Computed values

Task: estimate the r2SCAN result for a defect pair of substitutional In on the Hf site and substitutional In on the Hf site in monoclinic hafnia (in its lowest form at each charge) (remark: the pair may not be bound; its two charges lie on unlike sites or axes; not checked against measurements).
Answer: transition level above valence band (0/-2) 0.44 eV, pressure coefficient of the transition level's height above the valence band (0/-2) 8 meV/GPa and pressure coefficient of the transition level's depth below the conduction band (0/-2) -2 meV/GPa

Task: estimate the DD-r2SCAN result for a defect pair of substitutional Al on the Ge site and substitutional N on the O site in α-quartz germania [P3_121, No. 152] (in its lowest form at each charge) (remark: the pair may not be bound; not checked against measurements).
Answer: transition level above valence band (0/-1) 4.32 eV, pressure coefficient of the transition level's height above the valence band (0/-1) -28 meV/GPa and pressure coefficient of the transition level's depth below the conduction band (0/-1) 76 meV/GPa

Task: estimate the r2SCAN with HSE06 band edges result for substitutional H on the S site in Zn4SeS3 [P-43m, No. 215] (an ordered alloy) (remark: the host's gap may be too narrow; this method missed its lab check).
Answer: transition level above valence band (+1/-1) 2.14 eV and transition level below conduction band (+1/-1) 0.89 eV

Task: estimate the DD-RSH-CAM result for Ti on Al's site in luzonite Ga3AlAs4 [P-43m] (an ordered alloy) (remark: less sure for a partly filled d or f shell; this method missed its lab check).
Answer: transition level above valence band (+1/0) 0.27 eV, transition level below conduction band (+1/0) 1.62 eV, transition level above valence band (0/-1) 1.26 eV and transition level below conduction band (0/-1) 0.63 eV

Q: What does G0W0 from r2SCAN + r2SCAN relaxation energies give for substitutional Mo on the C site in silicon carbodiimide nitride [Aea2, No. 41] (remark: less sure for a partly filled d or f shell; an unsure finite-size correction; the carriers may be the host's own; a charge may not be stable; the host's gap may be too narrow; not converged with the cell's size; not checked against measurements)?
A: The transition level above valence band (-2/-3) is 5.63 eV.

Q: What does HSE06 give for a defect pair of substitutional La on the Ca site and the Ca vacancy in fluorite calcium fluoride (in its lowest form at each charge) (remark: not checked against measurements)?
A: The transition level above valence band (0/-1) is 1.44 eV, the pressure coefficient of the transition level's height above the valence band (0/-1) is 33 meV/GPa and the pressure coefficient of the transition level's depth below the conduction band (0/-1) is 43 meV/GPa.

Task: estimate the DD-r2SCAN result for Os on Ga's site in wurtzite GaN [P63mc] (in its lowest form at each charge) (remark: not checked against measurements).
Answer: transition level above valence band (+1/0) 3.07 eV, pressure coefficient of the transition level's height above the valence band (+1/0) 2 meV/GPa and pressure coefficient of the transition level's depth below the conduction band (+1/0) 36 meV/GPa

Q: What does r2SCAN with HSE06 band edges give for a Ti interstitial in MgZn7Se8 [F-43m, No. 216] (an ordered alloy) (remark: a lower state may be missing; less sure for a partly filled d or f shell; the host's gap may be too narrow)?
A: The transition level above valence band (+2/+1) is 1.49 eV and the transition level below conduction band (+2/+1) is 1.01 eV.

Q: What does r2SCAN give for In on Si's site next to Pt on Si's site in diamond cubic Si [Fd-3m] (in its lowest form at each charge) (remark: the spin is unsure)?
A: The transition level above valence band (0/-1) is 0.58 eV, the pressure coefficient of the transition level's height above the valence band (0/-1) is -5 meV/GPa and the pressure coefficient of the transition level's depth below the conduction band (0/-1) is -12 meV/GPa.

Q: What does r2SCAN give for a defect pair of substitutional N on the O site and the O vacancy in rhombohedral LAO (in its lowest form at each charge) (remark: its two charges lie on unlike sites or axes; not checked against measurements)?
A: The transition level above valence band (+1/0) is 2.96 eV.

Q: What does r2SCAN give for magnesium interstitial in amorphous SiOCN with 11% hydrogen (mean over cells' lowest sites) (remark: not checked against measurements; the glass is a bond-switching model)?
A: The transition level above valence band (+2/0) is 1.94 eV.

Task: estimate the r2SCAN result for a-C:H (36% H) containing one added Ni atom (mean over cells' lowest sites) (remark: not checked against measurements; the glass is a bond-switching model; charge or spin leaves the guest in some cells; an electronic state is unsure; inside a band).
Answer: transition level above valence band (+2/+1) -1.45 eV

Q: What does HSE06 give for a defect pair of substitutional Ge on the Si site and substitutional Hf on the Si site in beta-silicon nitride (net spin 0 μB at charge 0 and 1 μB at charge -1) (remark: one charge is never the lowest (negative U); the pair isn't bound at some charges)?
A: The transition level above valence band (0/-1) is 4.68 eV and the transition level below conduction band (0/-1) is 1.09 eV.

Task: estimate the r2SCAN+rVV10 with HSE06 band edges result for a Mo interstitial in antimonselite (antimony triselenide) (remark: a lower state may be missing; less sure for a partly filled d or f shell; a charge may not be stable; an unsure finite-size correction).
Answer: transition level above valence band (+6/+5) 0.24 eV and transition level below conduction band (+6/+5) 1.17 eV

Q: What does r2SCAN+rVV10 with HSE06 band edges give for substitutional Re on the Ge site in cristobalite-like germanium diselenide [I-42d, No. 122] (remark: spin-orbit coupling matters here, and is left out; less sure for a partly filled d or f shell; a charge may not be stable)?
A: The transition level above valence band (+2/+1) is 0.13 eV, the transition level below conduction band (+2/+1) is 2.24 eV, the transition level above valence band (-2/-3) is 2.28 eV and the transition level below conduction band (-2/-3) is 0.10 eV.

Q: What does r2SCAN give for Mg on Hf's site next to Ti on Hf's site in HfZrO4 [Pc] (an ordered alloy, in its lowest form at each charge) (remark: its two charges lie on unlike sites or axes; not checked against measurements)?
A: The transition level above valence band (0/-2) is 0.31 eV, the pressure coefficient of the transition level's height above the valence band (0/-2) is 4 meV/GPa and the pressure coefficient of the transition level's depth below the conduction band (0/-2) is 9 meV/GPa.

Task: estimate the HSE06 result for substitutional W on the Al site in wurtzite aluminum nitride [P6_3mc, No. 186] (net spin 1 μB at charge +2 and 2 μB at charge +1).
Answer: transition level above valence band (+2/+1) 2.27 eV and transition level below conduction band (+2/+1) 3.32 eV

Task: estimate the r2SCAN with HSE06 band edges result for Ag on Al's site in YAl3N4 [Cm] (an ordered alloy, on the 2a site with 4 N neighbours at a mean 1.96 Å) (remark: less sure for a partly filled d or f shell; a charge may not be stable; an unsure finite-size correction; the carriers may be the host's own; the host's gap may be too narrow).
Answer: transition level above valence band (+4/+3) 0.23 eV and transition level below conduction band (+4/+3) 3.48 eV

Task: estimate the r2SCAN+rVV10 result for Ti on Mo's site beside a vacancy of Te in free-standing monolayer 2H-MoTe2 (remark: such values missed their lab check).
Answer: transition level above valence band (+2/+1) -0.55 eV, transition level below conduction band (+2/+1) 1.72 eV, transition level relative to the vacuum level (+2/+1) -5.62 eV, transition level above valence band (+1/0) 0.12 eV and transition level below conduction band (+1/0) 1.06 eV

Q: What does DD-r2SCAN give for a defect pair of substitutional Hf on the Ga site and substitutional N on the O site in beta-gallium(III) oxide (in its lowest form at each charge) (remark: the pair may not be bound; its two charges lie on unlike sites or axes; not checked against measurements)?
A: The transition level above valence band (+1/0) is 2.53 eV, the pressure coefficient of the transition level's height above the valence band (+1/0) is 2 meV/GPa and the pressure coefficient of the transition level's depth below the conduction band (+1/0) is 42 meV/GPa.

Task: estimate the HSE06 result for a Co interstitial in cubic yttria (remark: a lower state may be missing; less sure for a partly filled d or f shell; a charge may not be stable; the host's gap may be too narrow; this method missed its lab check).
Answer: transition level above valence band (+1/0) 5.06 eV, transition level below conduction band (+1/0) 0.60 eV, transition level above valence band (0/-1) 5.07 eV and transition level below conduction band (0/-1) 0.58 eV

Task: estimate the DD-RSH-CAM result for substitutional Sr on the Al site in YAG (YAG) [Ia-3d, No. 230] (on the 16a site with 6 O neighbours at a mean 1.92 Å) (remark: the host's gap may be too wide; this method missed its lab check).
Answer: transition level above valence band (+1/-1) 2.08 eV and transition level below conduction band (+1/-1) 6.00 eV

Q: What does HSE06 on r2SCAN geometries give for iridium interstitial in amorphous SiOCN with 11% hydrogen (mean over cells' lowest sites) (remark: not checked against measurements; the glass is a bond-switching model; charge or spin leaves the guest in some cells; inside a band)?
A: The transition level above valence band (+3/+2) is -0.09 eV.

Task: estimate the DD-RSH-CAM result for substitutional Re on the Nb site in ferroelectric lithium niobate [R3c, No. 161] (remark: spin-orbit coupling matters here, and is left out; less sure for a partly filled d or f shell).
Answer: transition level above valence band (+2/+1) 3.47 eV and transition level below conduction band (+2/+1) 2.72 eV

Task: estimate the DD-RSH-CAM result for Pd on Sc's site in ScAl7N8 [Cm] (an ordered alloy) (remark: less sure for a partly filled d or f shell).
Answer: transition level above valence band (-1/-2) 4.26 eV, transition level below conduction band (-1/-2) 1.74 eV, transition level above valence band (-2/-3) 5.17 eV and transition level below conduction band (-2/-3) 0.83 eV

Task: estimate the DD-r2SCAN result for In on Zn's site next to a vacancy of Zn in wurtzite ZnO [P63mc] (net spin 2 μB at charge +1 and 1 μB at charge 0).
Answer: transition level above valence band (+1/0) 0.96 eV and transition level below conduction band (+1/0) 2.39 eV

Q: What does DD-RSH-CAM give for substitutional B on the Mg site in MgZnSe2 [P-4m2, No. 115] (an ordered alloy) (remark: this method missed its lab check)?
A: The transition level above valence band (+1/-1) is 3.49 eV and the transition level below conduction band (+1/-1) is 0.26 eV.

Task: estimate the DD-RSH-CAM result for substitutional Ge on the As site in InAl3As4 [P-43m, No. 215] (an ordered alloy) (remark: this method missed its lab check).
Answer: transition level above valence band (0/-1) 0.52 eV and transition level below conduction band (0/-1) 1.74 eV

Task: estimate the DD-RSH-CAM result for Sc on Ti's site in rutile TiO2 [P42/mnm] (remark: less sure for a partly filled d or f shell; set by a bond between the host's own atoms, which hardly bind the guest; this method missed its lab check).
Answer: transition level above valence band (+1/-1) 0.78 eV

Task: estimate the HSE06 + a hydrogenic model with r2SCAN's band mass result for substitutional Zn on the Ga site in Ga3AlP4 [P-43m, No. 215] (an ordered alloy) (remark: not checked against measurements).
Answer: transition level above valence band (0/-1) 0.08 eV and transition level below conduction band (0/-1) 2.21 eV

Task: estimate the HSE06 result for Al_S defect in a free-standing 1T-HfS2 monolayer (remark: depends on the cell's size; the carrier is lower when delocalised; such values missed their lab check).
Answer: transition level above valence band (0/-1) 2.60 eV, transition level below conduction band (0/-1) -0.41 eV and transition level relative to the vacuum level (0/-1) -4.46 eV

Task: estimate the PBEsol on r2SCAN geometries result for one extra W atom in phosphosilicate glass whose P:Si atomic ratio is 1:8 (mean over cells' lowest sites) (remark: not checked against measurements; the glass is a bond-switching model).
Answer: transition level above valence band (+2/+1) 0.93 eV and transition level above valence band (+1/0) 1.64 eV